GGA-PBEsol predicts that 3C-AlGa3N4 (20 µm thick, doping 2e15 cm⁻³) has an energy relative to the phase-separated binaries of 11.9 meV atom⁻¹.
GGA-PBEsol predicts that 20 µm of hexagonal (2H) carbon with a dopant density of 4×10¹⁵ cm⁻³ has an energy relative to the phase-separated binaries of 22.8 meV atom⁻¹.
GGA-PBEsol predicts that a 0.7 µm layer of doped (1 × 10¹⁵/cm³) InP has an energy relative to the phase-separated binaries of 0.0 meV atom⁻¹.
GGA-PBEsol gives a 10-µm-thick 2H-AlGaN2 drift layer doped to 2 × 10¹⁶ cm⁻³ an energy relative to the phase-separated binaries of 7.9 meV atom⁻¹.
GGA-PBEsol predicts that a 0.6 µm layer of doped (2 × 10¹⁵/cm³) Al3InAs4 has an energy relative to the phase-separated binaries of 8.6 meV atom⁻¹.
GGA-PBEsol predicts that GaIn3As3Sb at −2% strain has an energy relative to the phase-separated binaries of 36.0 meV atom⁻¹.
GGA-PBEsol gives 0.5-µm-thick In4AsP3 doped at 5×10¹⁶ cm⁻³ an energy relative to the phase-separated binaries of 4.5 meV atom⁻¹.
GGA-PBEsol predicts that 10 µm of 3C-SiC, doped to 2e15 cm⁻³ has an energy relative to the phase-separated binaries of 0.0 meV atom⁻¹.
GGA-PBEsol gives InSb at a strain of +0.5% an energy relative to the phase-separated binaries of 0.0 meV atom⁻¹.
GGA-PBEsol gives Ga3InAs4 at a strain of −1.2% an energy relative to the phase-separated binaries of 17.3 meV atom⁻¹.
GGA-PBEsol gives a 8-µm-thick 2H-GaN drift layer doped to 3 × 10¹⁶ cm⁻³ an energy relative to the phase-separated binaries of 0.0 meV atom⁻¹.
GGA-PBEsol predicts that 10 µm of 4H-Al3GaN4, doped to 2e15 cm⁻³ has an energy relative to the phase-separated binaries of 12.8 meV atom⁻¹.
GGA-PBEsol predicts that 20 µm of 3C-BAs, doped to 2e15 cm⁻³ has an energy relative to the phase-separated binaries of 0.0 meV atom⁻¹.
GGA-PBEsol predicts that Ga2In2As3P at a strain of +1.9% has an energy relative to the phase-separated binaries of 36.4 meV atom⁻¹.
GGA-PBEsol gives 1.4 µm of Al3InAs3Sb, doped to 3e16 cm⁻³ an energy relative to the phase-separated binaries of 70.0 meV atom⁻¹.
GGA-PBEsol predicts that a 1.55 µm layer of doped (1 × 10¹⁵/cm³) AlGaAs2 has an energy relative to the phase-separated binaries of 4.4 meV atom⁻¹.
GGA-PBEsol predicts that a 1.4 µm layer of doped (1 × 10¹⁵/cm³) Al3GaAs3P has an energy relative to the phase-separated binaries of 11.5 meV atom⁻¹.
GGA-PBEsol gives GaInAs2 at a strain of +1% an energy relative to the phase-separated binaries of 20.0 meV atom⁻¹.
GGA-PBEsol gives In2AsP at a strain of +1% an energy relative to the phase-separated binaries of 5.9 meV atom⁻¹.
GGA-PBEsol gives AlN (2H polytype, 30 µm layer, dopant conc. 2E+15 cm⁻³) an energy relative to the phase-separated binaries of 0.0 meV atom⁻¹.
GGA-PBEsol gives a 1.5 µm layer of doped (1 × 10¹⁵/cm³) Al3InAsP3 an energy relative to the phase-separated binaries of 38.2 meV atom⁻¹.
GGA-PBEsol gives a 1.6 µm layer of doped (1 × 10¹⁵/cm³) Al4As3Sb an energy relative to the phase-separated binaries of 27.3 meV atom⁻¹.
GGA-PBEsol predicts that GaIn3As4 at a strain of +2% has an energy relative to the phase-separated binaries of 13.2 meV atom⁻¹.
GGA-PBEsol predicts that 10 µm of 4H-BP, doped to 1e16 cm⁻³ has an energy relative to the phase-separated binaries of 2.0 meV atom⁻¹.